Calculated properties

- Li2SrZnN2 in R-3m: r²SCAN net magnetic moment 0.00 μB per atom
- rhombohedral Sr3CdCl8 in R-3m, No. 166: vdW-DF3-opt2 formation energy -2.28 eV per atom
- aragonite CaCO3 in Pnma: r²SCAN density 2.96 g/cm³, energy above competing phases -223 meV/atom, cohesive energy 6.08 eV/atom [experiment: density 2.92 g/cm³ (aragonite, bulk density of the sample used for sound velocity); CaCO3 (R-3c): cohesive energy 2850 kJ/mol, or 5.908 eV per atom (standard enthalpy of atomization)]
- Ba6EuTe7 in R-3: GGA-PBE net magnetic moment 0.50 μB per atom